Simulation summary

r2SCAN+rVV10 run on trigonal IrKRb2Cl6 (P-3m1, trigonal) finished: shortest Ir–Cl distance = 2.37 angstrom, shortest K–Cl distance = 3.04 angstrom, shortest Rb–Cl distance = 3.28 angstrom
r2SCAN meta-GGA run on tetragonal InPd6Hf (P4/mmm, tetragonal) finished: shortest Hf–Pd distance = 2.79 angstrom, Pd–Pd nearest-neighbor distance = 2.79 angstrom, shortest Pd–In distance = 2.82 angstrom
r2SCAN meta-GGA run on monoclinic Au2RhCa8 (C2/m, monoclinic) finished: shortest Ca–Au distance = 2.99 angstrom, shortest Ca–Rh distance = 3.02 angstrom
r2SCAN+rVV10 run on orthorhombic AgCs2ICl4 (Imma, orthorhombic) finished: shortest Ag–Cl distance = 2.36 angstrom, shortest I–Cl distance = 2.56 angstrom, shortest Cs–Cl distance = 3.26 angstrom
r2SCAN meta-GGA run on cubic Co4MnNb (F-43m, cubic) finished: Co–Co nearest-neighbor distance = 2.35 angstrom, shortest Mn–Co distance = 2.77 angstrom, shortest Nb–Co distance = 2.77 angstrom
r2SCAN meta-GGA run on cubic PtNiPuU (F-43m, cubic) finished: shortest Pu–Ni distance = 2.84 angstrom, shortest U–Pt distance = 2.84 angstrom
r2SCAN meta-GGA run on orthorhombic Ta3InO9 (Pnma, orthorhombic) finished: shortest Ta–O distance = 1.90 angstrom, shortest In–O distance = 2.23 angstrom
r2SCAN+rVV10 run on rhombohedral La7BBr12 (R-3, rhombohedral) finished: shortest La–B distance = 2.73 angstrom, shortest La–Br distance = 3.02 angstrom
r2SCAN+rVV10 run on La3Sb3N (C2/m) finished: shortest La–N distance = 2.29 angstrom, Sb–Sb nearest-neighbor distance = 2.82 angstrom, shortest La–Sb distance = 3.25 angstrom
r2SCAN+rVV10 run on triclinic SnCsSeS2 (P-1, triclinic) finished: Se–Se nearest-neighbor distance = 2.38 angstrom, shortest Sn–S distance = 2.42 angstrom, shortest Cs–S distance = 3.51 angstrom
r2SCAN meta-GGA run on orthorhombic Ag2PdSr5 (Pbam, orthorhombic) finished: shortest Sr–Pd distance = 3.03 angstrom, shortest Sr–Ag distance = 3.34 angstrom
r2SCAN+rVV10 run on trigonal Ga2MgH2F6 (P-3m1, trigonal) finished: shortest Ga–H distance = 1.52 angstrom, shortest Ga–F distance = 1.81 angstrom, shortest Mg–F distance = 1.97 angstrom
r2SCAN+rVV10 run on hexagonal Ta3InSe6 (P6_3/mcm, hexagonal) finished: shortest Ta–Se distance = 2.59 angstrom, shortest In–Se distance = 3.08 angstrom
r2SCAN meta-GGA run on monoclinic HgRb2FrF6 (P2_1/c, monoclinic) finished: shortest Hg–F distance = 2.10 angstrom, shortest Rb–F distance = 2.71 angstrom, shortest Fr–F distance = 2.92 angstrom
r2SCAN+rVV10 run on Ba5SbP2 (I4/mcm) finished: shortest Ba–P distance = 3.14 angstrom, shortest Ba–Sb distance = 3.81 angstrom
r2SCAN+rVV10 run on Na3La2NpSe6 (C2/m) finished: shortest Np–Se distance = 2.95 angstrom, shortest La–Se distance = 3.00 angstrom, shortest Na–Se distance = 3.04 angstrom
r2SCAN meta-GGA run on monoclinic AlKF4 (P2_1/m, monoclinic) finished: shortest Al–F distance = 1.76 angstrom, shortest K–F distance = 2.61 angstrom
r2SCAN meta-GGA run on monoclinic ordered VGa0.75Al0.25 (Pm, monoclinic) finished: shortest V–Ga distance = 2.57 angstrom, V–V nearest-neighbor distance = 2.57 angstrom, shortest V–Al distance = 2.59 angstrom
r2SCAN+rVV10 run on C5H11N (P21/c) finished: shortest H–N distance = 1.03 angstrom, shortest C–H distance = 1.09 angstrom
r2SCAN meta-GGA run on orthorhombic TcCsO4 (Pnma, orthorhombic) finished: shortest Tc–O distance = 1.71 angstrom, shortest Cs–O distance = 3.12 angstrom
r2SCAN meta-GGA run on Ce2ThO6 (I4/mmm) finished: shortest Ce–O distance = 2.37 angstrom, shortest Th–O distance = 2.40 angstrom
r2SCAN meta-GGA run on tetragonal Ag4MgCa3 (P4/mmm, tetragonal) finished: shortest Ca–Ag distance = 3.04 angstrom, shortest Mg–Ag distance = 3.04 angstrom
r2SCAN+rVV10 run on orthorhombic CBr3F (Pnma, orthorhombic) finished: shortest C–F distance = 1.34 angstrom, shortest C–Br distance = 1.94 angstrom
r2SCAN+rVV10 run on rhombohedral InGdBa3S6 (R-3c, rhombohedral) finished: shortest In–S distance = 2.63 angstrom, shortest Gd–S distance = 2.79 angstrom, shortest Ba–S distance = 3.16 angstrom
r2SCAN meta-GGA run on monoclinic Cu10BaP4 (C2/m, monoclinic) finished: shortest Cu–P distance = 2.25 angstrom, shortest Ba–P distance = 3.17 angstrom
r2SCAN+rVV10 run on IrTe7Cl7 (P-1) finished: shortest Te–Cl distance = 2.37 angstrom, shortest Ir–Te distance = 2.62 angstrom, Te–Te nearest-neighbor distance = 2.79 angstrom
r2SCAN meta-GGA run on orthorhombic SnGa2Au4 (Cmmm, orthorhombic) finished: shortest Au–Ga distance = 2.56 angstrom, shortest Au–Sn distance = 2.92 angstrom
r2SCAN+rVV10 run on monoclinic C20H22O6 (C2, monoclinic) finished: shortest H–O distance = 0.98 angstrom, shortest C–H distance = 1.08 angstrom, C–C nearest-neighbor distance = 1.39 angstrom, shortest C–O distance = 1.40 angstrom
r2SCAN+rVV10 run on CsCaErBr6 (P312) finished: shortest Er–Br distance = 2.77 angstrom, shortest Ca–Br distance = 2.88 angstrom, shortest Cs–Br distance = 3.56 angstrom
r2SCAN meta-GGA run on NbAu3Zn2 (P4/mmm) finished: shortest Au–Zn distance = 2.74 angstrom, shortest Nb–Au distance = 2.88 angstrom
r2SCAN+rVV10 run on C7H12ClNO6 (P-1) finished: shortest H–O distance = 0.97 angstrom, shortest H–N distance = 1.04 angstrom, shortest C–H distance = 1.08 angstrom, shortest C–O distance = 1.25 angstrom, C–C nearest-neighbor distance = 1.37 angstrom, shortest H–Cl distance = 2.00 angstrom
r2SCAN meta-GGA run on orthorhombic MoTaTi (Cmcm, orthorhombic) finished: shortest Ti–Mo distance = 2.63 angstrom, shortest Ta–Mo distance = 2.77 angstrom